Computed values

r²SCAN predicts that Ra2Hf2Si3O12 (space group P213) has a crystal density of 6.49 g/cm3 and a cohesive energy of 6.74 eV atom⁻¹.
r2SCAN+rVV10 gives SrZnI4 (space group Pnma) a crystal density of 4.33 g/cm3, a decomposition energy ΔE_d (compound minus competing phases) of 49 meV per atom and a cohesive energy of 2.81 eV atom⁻¹.